Computed values

## TaCuGa2 [P4/mmm]
r2SCAN meta-GGA results
a: 3.926 Å
lattice parameter c: 3.778 Å
density: 10.95 g/cm³
average nearest-neighbor distance: 2.724 Å